When the reaction Hf(NEtMe)4 → Hf(NEtMe)3* + NEtMe* (Hf(NEtMe)4 = tetrakis(ethylmethylamido)hafnium) on Ru(0001) surface covered by a quarter monolayer of oxygen on hcp sites in a (2×2) pattern (at a gas pressure of 10 Pa, in a 1.01 nm² simulation cell) is calculated with transition-state theory on rev-vdW-DF2//r2SCAN+rVV10 (remark: this method missed its lab check on sticking probabilities; crowded by its periodic images; the product can fall back, so it assumes a further step that takes 1 s), the log10 of the net rate per site in s⁻¹ at 150 °C, for this reaction in the absence of competing ones is 1.5, the log10 of the net rate per site in s⁻¹ at 250 °C, for this reaction in the absence of competing ones is 1.3, the log10 of the net rate per site in s⁻¹ at 350 °C, for this reaction in the absence of competing ones is 0.7 and the log10 of the net rate per site in s⁻¹ at 450 °C, for this reaction in the absence of competing ones is -1.9.

When the reaction Mo(CO)6 → Mo(CO)5* + CO at a full inhibitor layer of butyl(dimethylamino)dimethylsilane (bound by SiMe2(nBu)(NMe2) + H* → SiC6H15* + C2H7N; 2.7 per nm²), less one molecule per cell, on amorphous Al2O3 with 7.2×10¹⁴ OH/cm² (at a gas pressure of 10 Pa, in a 1.11 nm² simulation cell) is calculated with transition-state theory on HSE06-D3(BJ)//r2SCAN+rVV10 (remark: not checked against measurements; one patch of a glass that a learned potential made; the reference layer relaxed to a lower form; the slab has a lower form; with estimated vibrations), the log10 of the net rate per site in s⁻¹ at 150 °C, for this reaction in the absence of competing ones is -16.2, the log10 of the net rate per site in s⁻¹ at 250 °C, for this reaction in the absence of competing ones is -13.2 and the log10 of the net rate per site in s⁻¹ at 350 °C, for this reaction in the absence of competing ones is -11.1.

We ran transition-state theory on HSE06-D3(BJ)//r2SCAN+rVV10 on the reaction O-[C3H9Si]* + InMe3 → O-InMe2* + [C3H9Si]Me (InMe3 = trimethylindium) at a full inhibitor layer of (dimethylamino)trimethylsilane (bound by SiMe3(NMe2) + H* → SiC3H9* + C2H7N; 2.8 per nm²) on amorphous SiO2 with 4.1×10¹⁴ OH/cm² (at a gas pressure of 10 Pa, in a 1.45 nm² simulation cell) (remark: not checked against measurements; one patch of a glass that a learned potential made; the slab has a lower form; with estimated vibrations) and found that its log10 of the net rate per site in s⁻¹ at 150 °C, for this reaction in the absence of competing ones is -23.3, its log10 of the net rate per site in s⁻¹ at 250 °C, for this reaction in the absence of competing ones is -19.4 and its log10 of the net rate per site in s⁻¹ at 350 °C, for this reaction in the absence of competing ones is -16.7.

We ran transition-state theory on rev-vdW-DF2//r2SCAN+rVV10 on the reaction [C2H3O2]* + WCl5 → Cl* + [C2H3O2]WCl4 at a full inhibitor layer of acetic acid (bound by AcOH + NH2* → C2H3O2* + NH3; 4.3 per nm²), less one molecule per cell, on amorphous Si3N4 film surface with NH2 and NH site densities of 4.3 and 4.3 nm⁻², respectively (at a gas pressure of 10 Pa, in a 1.16 nm² simulation cell) (remark: not checked against measurements; its edge-sharing tetrahedra may be unusually reactive; one patch of a glass that a learned potential made; the slab has a lower form; with estimated vibrations) and found that its log10 of the net rate per site in s⁻¹ at 250 °C, for this reaction in the absence of competing ones is -8.9, its log10 of the net rate per site in s⁻¹ at 400 °C, for this reaction in the absence of competing ones is -7.2 and its log10 of the net rate per site in s⁻¹ at 550 °C, for this reaction in the absence of competing ones is -6.1.

When the reaction Zr(NMe2)4 → C8H23N4Zr* + H* (by C-H scission; Zr(NMe2)4 = tetrakis(dimethylamido)zirconium) at a full inhibitor layer of butanethiol (bound by BuSH → C4H9* + S* + ½ H2; 2.7 per nm²) on bare W(110) (1.48 nm² cell, gas at 10 Pa) is calculated with transition-state theory on rev-vdW-DF2//r2SCAN+rVV10 (remark: not checked against measurements; assumes that the H is carried off; with estimated vibrations), the log10 of the net rate per site in s⁻¹ at 150 °C, for this reaction in the absence of competing ones is -6.0, the log10 of the net rate per site in s⁻¹ at 250 °C, for this reaction in the absence of competing ones is -6.3 and the log10 of the net rate per site in s⁻¹ at 350 °C, for this reaction in the absence of competing ones is -6.4.

We ran transition-state theory on optB88-vdW//r2SCAN+rVV10 on the reaction O-H* + HfCp2Me2 → O-Hf(C5H5)2Me* + CH4 (HfCp2Me2 = bis(cyclopentadienyl)dimethylhafnium) at a full inhibitor layer of acetylacetone (enol) (bound by Hacac + OH* → C5H7O2* + H2O; 3.3 per nm²), less one molecule per cell, on amorphous HfO2 with 6.7×10¹⁴ OH/cm² (at a gas pressure of 10 Pa, in a 1.19 nm² simulation cell) (remark: not checked against measurements; a higher saddle may lie on the way; a spectator ligand has slipped on or left its metal; an unconfirmed saddle; one patch of a glass that a learned potential made; the separated products may be too high; with estimated vibrations) and found that its log10 of the net rate per site in s⁻¹ at 150 °C, for this reaction in the absence of competing ones is -23.1, its log10 of the net rate per site in s⁻¹ at 250 °C, for this reaction in the absence of competing ones is -19.2 and its log10 of the net rate per site in s⁻¹ at 350 °C, for this reaction in the absence of competing ones is -16.6.

We ran transition-state theory on r2SCAN+rVV10 on the reaction [C4H10O3P]* + HfCp(NMe2)3 → NMe2* + [C4H10O3P]Hf(C5H5)(NMe2)2* (HfCp(NMe2)3 = (cyclopentadienyl)tris(dimethylamido)hafnium) at a full inhibitor layer of butylphosphonic acid (bound by BuPO3H2 → PC4H10O3* + ½ H2; 5.4 per nm²) on bare (111) face of copper (at a gas pressure of 10 Pa, in a 1.48 nm² simulation cell) (remark: not checked against measurements; a higher saddle may lie on the way; a product has no bond to the surface, and might desorb; a surface atom is drawn up, over an unknown barrier; an inhibitor lifts off the surface, over an unknown barrier; from a constrained structure, not a true saddle; the product can fall back, so it assumes a further step that takes 1 s; the true top may be higher; with estimated vibrations) and found that its log10 of the net rate per site in s⁻¹ at 150 °C, for this reaction in the absence of competing ones is -23.1, its log10 of the net rate per site in s⁻¹ at 250 °C, for this reaction in the absence of competing ones is -21.7 and its log10 of the net rate per site in s⁻¹ at 350 °C, for this reaction in the absence of competing ones is -20.7.

When the reaction Hf(NMe2)4 → Hf(NMe2)3* + NMe2* (Hf(NMe2)4 = tetrakis(dimethylamido)hafnium) on bare Si-Co-Si-terminated CoSi2(111) surface (at a gas pressure of 10 Pa, in a 1.10 nm² simulation cell) is calculated with transition-state theory on rev-vdW-DF2//r2SCAN+rVV10 (remark: this method missed its lab check on sticking probabilities; crowded by its periodic images; the product can fall back, so it assumes a further step that takes 1 s), the log10 of the net rate per site in s⁻¹ at 150 °C, for this reaction in the absence of competing ones is -2.9, the log10 of the net rate per site in s⁻¹ at 250 °C, for this reaction in the absence of competing ones is -2.3, the log10 of the net rate per site in s⁻¹ at 350 °C, for this reaction in the absence of competing ones is -2.0 and the log10 of the net rate per site in s⁻¹ at 450 °C, for this reaction in the absence of competing ones is -2.1.

We ran transition-state theory on r2SCAN+rVV10 on the reaction MoO2Cl2 → MoO2Cl* + Cl* at a full inhibitor layer of 1,2,4-triazole (bound by triazole → C2H3N3*; 2.6 per nm²), less one molecule per cell, on bare Mo(110) (1.54 nm² cell, gas at 10 Pa) (remark: not checked against measurements; an upper limit; with estimated vibrations) and found that its log10 of the net rate per site in s⁻¹ at 250 °C, for this reaction in the absence of competing ones is 4.2, its log10 of the net rate per site in s⁻¹ at 400 °C, for this reaction in the absence of competing ones is 4.2 and its log10 of the net rate per site in s⁻¹ at 550 °C, for this reaction in the absence of competing ones is 4.1.

When the reaction O-H* + SiMe3(NMe2) → O-SiMe3* + HNMe2 (SiMe3(NMe2) = (dimethylamino)trimethylsilane) on amorphous TiO2 with 4.1×10¹⁴ OH/cm² (at a gas pressure of 10 Pa, in a 1.46 nm² simulation cell) is calculated with transition-state theory on r2SCAN+rVV10 (remark: this method missed its lab check on sticking probabilities; one patch of a glass that a learned potential made), the log10 of the net rate per site in s⁻¹ at 150 °C, for this reaction in the absence of competing ones is 4.3, the log10 of the net rate per site in s⁻¹ at 250 °C, for this reaction in the absence of competing ones is 3.8, the log10 of the net rate per site in s⁻¹ at 350 °C, for this reaction in the absence of competing ones is 2.9 and the log10 of the net rate per site in s⁻¹ at 450 °C, for this reaction in the absence of competing ones is 2.2.